First-principles data

r²SCAN+rVV10 predicts that (1,3-cyclohexadiene)(methylcyclopentadienyl)iridium adsorbed on a full inhibitor layer of (dimethylamino)trimethylsilane (bound by SiMe3(NMe2) + H* → SiC3H9* + C2H7N; 0.7 per nm²) on SiOCH, modeled as methylated amorphous SiO2 with 2.8 Si-CH3 and 1.4 OH per nm² (1.45 nm² of surface per supercell) (remark: one patch of a glass that a learned potential made; the slab may have a lower form) has a shortest distance from the molecule's H to the surface's O of 2.41 Å, a height of the precursor's Ir above the undisturbed layer's top heavy atom of 0.1 Å and a net Bader charge of the adsorbed molecule of 0.01 e.
r²SCAN+rVV10 gives the reaction O-[C3H9Si]* + ZrCl4 → O-ZrCl3* + [C3H9Si]Cl at a full inhibitor layer of (dimethylamino)trimethylsilane (bound by SiMe3(NMe2) + H* → SiC3H9* + C2H7N; 2.5 per nm²) on a-HfO2 (6.7 OH/nm²) (1.19 nm² of surface per supercell) (remark: one patch of a glass that a learned potential made) a reacting Si-Cl distance at the transition state of 2.55 Å, a reacting Zr-O distance at the transition state of 2.04 Å, a reacting Si-O distance at the transition state of 2.31 Å and a reacting Zr-Cl distance at the transition state of 2.49 Å.
transition-state theory on optB88-vdW//r²SCAN+rVV10 predicts that the reaction Mo(PhEt)2 → Mo(PhEt)* + PhEt (Mo(PhEt)2 = bis(ethylbenzene)molybdenum) on a-Si3N4 with 4.3 F/nm² and 4.3 NH/nm² (lateral cell area 1.16 nm², under 10 Pa of gas) (remark: r2SCAN+rVV10 missed its lab check on sticking probabilities; a lower path may exist; a structure isn't fully relaxed; an upper limit; from a constrained structure, not a true saddle; its edge-sharing tetrahedra may be unusually reactive; one patch of a glass that a learned potential made; the slab has a lower form; with estimated vibrations) has a log10 of the reaction probability per collision (250 °C) of -15.9.
r²SCAN+rVV10 predicts that the reaction [C3H3N2]* + Ru(tmm)(CO)3 → [C3H3N2]Ru(tmm)(CO)2* + CO (Ru(tmm)(CO)3 = tricarbonyl(trimethylenemethane)ruthenium) at a full inhibitor layer of imidazole (bound by imidazole → C3H3N2* + ½ H2; 4.4 per nm²), less one molecule per cell, on Ru(0001) (clean surface) (1.57 nm² of surface per supercell) (remark: not checked against measurements; other bonds change too) has a reaction energy (from the separated reactants to the adsorbed products) of -1.90 eV and a reaction energy (from the separated reactants to the separated products) of 0.16 eV.
transition-state theory on r²SCAN+rVV10 predicts that the reaction Zr(NMe2)4 → Zr(NMe2)3* + NMe2* (Zr(NMe2)4 = tetrakis(dimethylamido)zirconium) at a full inhibitor layer of aniline (bound by aniline → C6H6N* + ½ H2; 2.7 per nm²) on W(110) (clean surface) (lateral cell area 1.48 nm², under 10 Pa of gas) (remark: not checked against measurements; an unconfirmed saddle; the product can fall back, so it assumes a further step that takes 1 s; with estimated vibrations) has a log10 of the net rate per site in s⁻¹, ignoring competing reactions (150 °C) of -19.4, a log10 of the net rate per site in s⁻¹, ignoring competing reactions (250 °C) of -17.0 and a log10 of the net rate per site in s⁻¹, ignoring competing reactions (350 °C) of -15.8.
optB88-vdW//r²SCAN+rVV10 predicts that the reaction Mo(MeCp)(CO)2(NO) → O* + C8H7MoNO2* (Mo(MeCp)(CO)2(NO) = dicarbonyl(methylcyclopentadienyl)(nitrosyl)molybdenum) at a full inhibitor layer of aniline (bound by aniline → C6H6N* + ½ H2; 4.5 per nm²) on clean (100)-oriented TiN surface (1.78 nm² of surface per supercell) (remark: not checked against measurements; from a constrained structure, not a true saddle; its electronic state is in doubt) has an activation barrier (from the adsorbed state) of 3.64 eV.
r²SCAN+rVV10 gives the reaction [C2H4S2]H* + HfCl4 → [C2H4S2]HfCl3* + HCl at a full inhibitor layer of 1,2-ethanedithiol (bound by ethanedithiol → C2H5S2* + ½ H2; 6.1 per nm²) on bare Cu(111) (1.48 nm² cell) (remark: not checked against measurements) a reaction energy (from the separated reactants to the adsorbed products) of -0.07 eV.
HSE06-D3(BJ)//r²SCAN+rVV10 gives the reaction [C6H6N]H* + Hf(NMe2)4 → [C6H6N]Hf(NMe2)3* + HNMe2 (Hf(NMe2)4 = tetrakis(dimethylamido)hafnium) at a full inhibitor layer of aniline (bound by aniline → aniline*; 0.9 per nm²) on amorphous Al2O3 surface with 7.2 F atoms per nm² (1.11 nm² of surface per supercell) (remark: not checked against measurements; an unconfirmed saddle; one patch of a glass that a learned potential made; the slab has a lower form) a transition-state energy (relative to the separated reactants) of -1.00 eV and an activation barrier (from the adsorbed state) of 0.50 eV.
optB88-vdW//r²SCAN+rVV10 predicts that the reaction MoF6 → MoF4* + F* + F* at a full inhibitor layer of acetic acid (bound by AcOH → C2H3O* + O* + ½ H2; 3.9 per nm²), less one molecule per cell, on Mo(110) (clean surface) (1.54 nm² of surface per supercell) (remark: not checked against measurements; from a constrained structure, not a true saddle; other bonds change too) has a transition-state energy (relative to the separated reactants) of -1.75 eV.
r²SCAN+rVV10 gives the reaction Ru(acac)2(CO)2 → RuC12H14O6* (in which the surface's O-H bond parts; Ru(acac)2(CO)2 = bis(acetylacetonato)dicarbonylruthenium) on wz-CoO(0001) with 5.7 bridging OH nm⁻², as a model of the native oxide on cobalt (1.40 nm² of surface per supercell) a C-O distance at the transition state (a bond that the reaction forms) of 2.02 Å, a O-H distance at the transition state (a bond that the reaction breaks) of 0.98 Å, a lower bound on the transition state's imaginary frequency of 133 cm-1 and a zero-point correction to the transition-state energy (relative to the separated reactants) of -0.01 eV.
r²SCAN+rVV10 predicts that the reaction Ru(tmm)(CO)3 → C7H5O3Ru* + H* (by C-H scission; Ru(tmm)(CO)3 = tricarbonyl(trimethylenemethane)ruthenium) on clean (110)-oriented NiAl surface (0.92 nm² of surface per supercell) (remark: this method missed its lab check on barriers; a higher saddle may lie on the way; the adsorbed molecule has a nearly broken bond) has an activation barrier (from the adsorbed state) of 0.83 eV.